Crystal	Symmetry	System	Method	Remark	Result
Ni_4 on Ru(0001)-(2×2)-O (0.25 ML, hcp sites)	-	lowest-energy geometry found, no chemical reaction with the support	RPBE	the same calculation in r2SCAN+rVV10 missed its lab check; rests on an intact structure that is metastable against reacting with the surface	binding energy per atom against isolated adatoms (positive if bound) 0.40 eV; energy to detach one atom as an isolated adatom 0.56 eV; energy per atom relative to the bulk metal 0.71 eV; binding energy per atom against free atoms (positive if bound) 3.43 eV; energy to split into adsorbed clusters of 2 and 2 atoms 1.30 eV
fluorinated wz-ZnO(0001) (5.6 μ-F/nm²) + 0.9 adsorbed HF/nm²	-	reaction HF(g) → HF(surface, split or whole), surface unit cell of 1.08 nm²	RPBE//r2SCAN+rVV10	not checked against measurements; a rebuilt layer, which a real surface needn't reach; the polar slab has an unscreened field	mean reaction energy (from zero up to this coverage) -1.18 eV
orthorhombic ScSi	Cmcm, orthorhombic	silicon self-interstitial	PBEsol + dilute-defect thermodynamics	not checked against measurements	effective formation energy at low temperature (stoichiometric crystal) 2.98 eV
S at the coincidence interface of Ir(111) with N-terminated TiN(111)	-	one solute atom per 1.02 nm², matched at 16:13 surface cells, rotated by 13.9°, TiN strained by 0.8% and 0.8%	DFT (PBEsol)	not checked against measurements; an idealized interface, with no sites tried inside the TiN	segregation energy from a substitutional site in bulk Ir (negative if bound) (most stable site) -2.26 eV
decomposition of adsorbed COH to adsorbed OH and adsorbed atomic carbon on the Mo(111) surface	-	-	r2SCAN+rVV10//rev-vdW-DF2	not checked against measurements	reaction energy (each species adsorbed separately) -1.35 eV
an O vacancy near the interface of amorphous Al2O3 on amorphous InGaZnO4	-	6.6 Å into the amorphous InGaZnO4 from interface 2, at a site bonded to 2 Ga + 1 In + 1 Zn	TASK	one site in one model; includes a wider rearrangement of the stack; not converged with the cell's size; a lower structure may be missing; the same calculation in HSE06 missed its lab check	effective correlation energy U (charge +1) -0.97 eV
dissociative electron capture by gaseous AlFI to give AlF + I⁻	-	-	r2SCAN-D4//ωB97X-D3(BJ)	not checked against measurements	thermochemical threshold energy at 0 K -1.20 eV
gaseous B(NMe2)	-	name: (dimethylamido)boron	binary-encounter-Bethe (BEB) theory on Hartree-Fock orbitals with an ωB97M-V threshold	not checked against measurements	peak total electron-impact ionization cross section 9.39 Å²; electron energy at the peak of the ionization cross section 74 eV
SiH4 surface species on a TaSi2(10-12) slab with silicon termination	-	-	rev-vdW-DF2	some starts fell apart, so it may be short-lived	shortest bond from adsorbate Si to surface Si 2.69 Å; shortest bond from adsorbate Si to surface Ta 2.71 Å; shortest bond from adsorbate H to surface Ta 1.89 Å; longest Si-H bond length within the adsorbate 1.72 Å
single gas-phase pair of neutral B and Hg atoms	-	lowest-energy electronic solution found, classical scattering integral over the repulsive part of the pair potential, energy as ECM	scalar-relativistic CCSD(T)	not checked against measurements	momentum-transfer cross section (at 100 eV) 2.75 Å²; momentum-transfer cross section (at 300 eV) 1.61 Å²; momentum-transfer cross section (at 1000 eV) 0.775 Å²; momentum-transfer cross section (at 3000 eV) 0.350 Å²
decomposition of adsorbed CCHCHCHC to adsorbed CHCHCHC and adsorbed atomic carbon on the Ir(111) surface	-	-	rev-vdW-DF2	this method missed its lab check	activation barrier from the adsorbed reactant 1.66 eV
AlH(CH3)2Cl surface species on an Al3Ti(110) slab with aluminum termination	-	-	r2SCAN+rVV10//rev-vdW-DF2	the same calculation in rev-vdW-DF2 missed its lab check	formation energy (against Al(s), CH4(g), HCl(g) and H2(g)) -1.34 eV
amorphous In-Ga-Zn oxide (In:Ga:Zn = 1:1:2)	-	O atom (bonded to 1 Ga and 3 Zn; 2.72 Å from the defect) at an O vacancy (charge +2; the missing O was bonded to 2 In and 2 Zn; nearest metals Zn at 1.7 Å, In at 2.6 Å, Ga at 3.0 Å, Zn at 3.1 Å and Zn at 3.2 Å)	DFT (r2SCAN)	not checked against measurements; a learned potential made the glass; includes a lasting rearrangement of the glass; without the cell's charged background, about 0.2 eV higher per unit of positive charge; with the core hole its sign may differ	initial-state O 1s binding-energy shift (relative to its element's mean in the defect-free film) 0.48 eV; initial-state O 1s binding-energy shift (relative to the same atom without the defect) 0.09 eV
polar o-ZrO2 with 6.25% of the cations replaced by Al and 1.56% of the O sites left vacant as compensation	-	(001) film, -2% biaxial strain, one Zr30Al2O63 SQS	r2SCAN+rVV10	-	mean Bader charge of Al 2.60 e; mean Bader charge of Zr 2.68 e; mean Bader charge of O -1.36 e
amorphous In-Ga-Zn oxide (In:Ga:Zn = 1:2:1)	-	Zn atom (neighbours O at 1.92, 1.94, 1.97 and 2.02 Å; nearest metal Zn at 2.93 Å; 4.67 Å from the defect) at an O vacancy (charge +1; the missing O was bonded to 3 Ga; nearest metals Ga at 1.7 Å, Ga at 2.7 Å, Ga at 3.2 Å, Zn at 3.3 Å and Zn at 3.4 Å)	HSE06 on r2SCAN geometries	not checked against measurements; a learned potential made the glass; the isotropic part lacks core polarization; this form is never the stable one in HSE06	isotropic ⁶⁷Zn hyperfine coupling 14.6 MHz; principal ⁶⁷Zn hyperfine value (smallest in size) 14.0 MHz; principal ⁶⁷Zn hyperfine value (middle in size) 14.1 MHz; principal ⁶⁷Zn hyperfine value (largest in size) 15.7 MHz
gaseous IrOBr4	-	name: tetrabromooxoiridium	binary-encounter-Bethe (BEB) theory on Hartree-Fock orbitals with an ωB97M-V threshold	not checked against measurements; its ionization threshold is unsure; Hartree-Fock's electronic state may differ from DFT's	total electron-impact ionization cross section at 70 eV 20.4 Å²; total electron-impact ionization cross section at 100 eV 19.5 Å²; total electron-impact ionization cross section at 200 eV 15.2 Å²; total electron-impact ionization cross section at 500 eV 8.81 Å²; total electron-impact ionization cross section at 1000 eV 5.32 Å²
Si4O5N2 in non-crystalline form	-	one N2 molecule, lowest-energy solute site in one amorphous cell, centred 3.17 Å from the nearest atom of the solute-free host, minimum solute–host separation r(N–O) = 3.05 Å	rev-vdW-DF2 on r2SCAN+rVV10 geometries	not checked against measurements; a learned potential made the glass	solution energy (from the free gas, negative if bound) -0.27 eV
silicon-doped wurtzite AlN (6.25% of the cation sites) with 2.08% compensating cation vacancies	-	(0001) film, 0% biaxial strain, one Al44Si3N48 SQS	HSE06 on r2SCAN+rVV10 geometries	this method missed its lab check	theoretical band gap (counting any defect levels) 4.0 eV
gaseous bis(tert-butyl)tellurium (Te(tBu)2)	-	C atom (bonded to 3 C and Te; one of 2 alike), one molecule in free space	r2SCAN ΔSCF on r2SCAN+rVV10 geometries	its lab check passed, but lacked some of these elements	core-level C 1s binding energy (from the vacuum level, calibrated to one measured line) 290.52 eV; core-level C 1s binding-energy shift (relative to C bonded to 4 H in gaseous CH4) -0.32 eV; initial-state part of the C 1s shift (relative to C bonded to 4 H in gaseous CH4) 1.64 eV; final-state (screening) part of the C 1s shift (relative to C bonded to 4 H in gaseous CH4) -1.96 eV
m-ZrO2 (100) slab in vacuum (P21/c, 6 cation layers)	-	peroxide-type oxygen adsorption on both sides, 1 O per side per 28 Å² cell	PBEsol on r2SCAN+rVV10 geometries	not checked against measurements	surface energy (mean of both faces, relative to the crystal and free O2 at 0 K) 1.8 J/m²; energy relative to the bulk monoclinic (P21/c) phase and free O2 at 0 K 504.3 meV per cation; energy change from the bare film (per O added as a peroxide, taking up O2, negative if favorable) 0.265 eV; magnitude of the difference between its faces' vacuum levels 0.00 eV
wurtzite GaN	P63mc, hexagonal	tungsten at an interstitial site, net magnetization 1 μB (q = +3), 2 μB (q = +2), metastable geometry for q = +3	hybrid DFT (HSE06)	-	transition level above valence band (+3/+2) 1.32 eV; transition level below conduction band (+3/+2) 1.89 eV
the gas-phase dissociative electron attachment e⁻ + TaCl4(dmp) → TaCl3(dmp) + Cl⁻	-	dmp: 3-dimethylaminopropyl	B2GP-PLYP-D3(BJ)//ωB97X-D3(BJ)	not checked against measurements	thermochemical threshold energy at 0 K 0.43 eV
Q³ α-cristobalite SiO2(101) surface (4.9 SiOH nm⁻²)	-	band of the O-H stretch of OH bonded to Si (3 modes per cell) at the reacting site before the step O-H* + SiMe3Cl → O-SiMe2Cl* + CH4, 1.6 nm² supercell	DFT (PBEsol)	such values missed their lab check in r2SCAN+rVV10	harmonic wavenumber (intensity-weighted mean) 3588 cm-1
clean copper (111) surface	-	reaction HfCp(NMe2)3 → C11H22HfN3* + H* (by C-H scission; HfCp(NMe2)3 = (cyclopentadienyl)tris(dimethylamido)hafnium), 0.88 nm² surface unit cell	r2SCAN+rVV10	-	C-H distance at the transition state (a bond that the reaction breaks) 1.83 Å; lower bound on the transition state's imaginary frequency 246 cm-1; zero-point correction to the transition-state energy (relative to the separated reactants) -0.17 eV
gas-phase reaction InH2(CF3) → InH(CF3) + H	-	-	PBE0-D3(BJ)	not checked against measurements	bond dissociation enthalpy at 298 K 284.0 kJ/mol; reaction entropy at 298 K and 1 bar 112 J/(mol K)
gas-phase reaction RuCp2 + NH3 → RuCp(NH2) + CpH	-	-	PBE0-D3(BJ)	not checked against measurements	reaction enthalpy at 298 K 298.2 kJ/mol; reaction entropy at 298 K and 1 bar 67 J/(mol K)
OH-terminated amorphous InGaZnO4 (6.9 OH nm⁻²)	-	reaction HfCl4 → HfCl3* + Cl* at a full inhibitor layer of (dimethylamino)trimethylsilane (bound by SiMe3(NMe2) + H* → SiC3H9* + C2H7N; 3.4 per nm²), 1.16 nm² supercell, gas pressure 10 Pa	transition-state theory on r2SCAN+rVV10	not checked against measurements; from a constrained structure, not a true saddle; one patch of a glass that a learned potential made; the product can fall back, so it assumes a further step that takes 1 s; the slab has a lower form; with estimated vibrations	log10 of the net rate per site in s⁻¹, ignoring competing reactions (150 °C) -23.2; log10 of the net rate per site in s⁻¹, ignoring competing reactions (250 °C) -21.5; log10 of the net rate per site in s⁻¹, ignoring competing reactions (350 °C) -20.3
amorphous In-Zn oxide (In:Zn = 1:3)	-	O atom (neighbours Zn at 1.92 Å (which has 3 O), Zn at 1.98 Å (4 O), In at 2.15 Å (6 O); 2.23 Å from the defect) at an O vacancy holding one H (charge -1; as H on metal; the missing O was bonded to 1 In and 3 Zn; nearest metals Zn at 1.5 Å, Zn at 1.7 Å, Zn at 1.8 Å, Zn at 2.6 Å and Zn at 2.9 Å)	DFT (r2SCAN)	such values missed their lab check; a learned potential made the glass; metals trap two of the electrons, and in HSE06 such forms are almost never as stable as charge +1	quadrupole coupling C_Q of ¹⁷O 4.61 MHz; field-gradient asymmetry η 0.73
the reaction COH* → CO* + H* on W(110)	-	-	harmonic transition-state theory on r2SCAN+rVV10//rev-vdW-DF2	the same calculation in rev-vdW-DF2 missed its lab check on barriers	log10 of the forward rate constant in s⁻¹ (200 °C) 3.8; log10 of the forward rate constant in s⁻¹ (300 °C) 5.4; log10 of the forward rate constant in s⁻¹ (400 °C) 6.6; log10 of the backward rate constant in s⁻¹ (300 °C, per site at unit coverages) -2.7
Co(cyclo[CCHCHCHCH]) adsorbed on Co/Si-terminated CoSi(100) precovered with 15.4 Si per nm²	-	1.17 nm² surface supercell	rev-vdW-DF2	this method missed its lab check on clean surfaces; the surface itself rearranges	formation energy (against Co(s), CH4(g) and H2(g)) 4.38 eV; change in adsorption energy from the clean surface (positive if weaker) -0.75 eV
HfAl2O5 in non-crystalline form	-	reaction Al-O + NH3 → Al-NH2 + H-O of one molecule with one Al-O bond, representative scissile bond of 1.85 Å, attacked Al center 5-fold coordinated by O, departing O 3-fold by Al, angled 100° and 131° from that bond	r2SCAN+rVV10	barely checked against measurements; a learned potential made the glass; other bonds change too; probably about 0.2 eV too low, to judge by coupled cluster on molecules; the search is unsure in glasses with a metal; includes the molecule's move from another atom, where it may react more easily	activation barrier (from the molecule's lowest state beside the bond) 1.83 eV
the aqueous conversion of [Ba(OH)(H2O)7]⁺ (distorted dodecahedral, singlet) to [Ba(OH)(H2O)6]⁺ (capped octahedral, singlet)	-	balanced by liquid water	r2SCAN-D4/SMD//B3LYP-D4 with no outer waters	not checked against measurements	standard Gibbs energy change at 25 °C 3.6 kJ/mol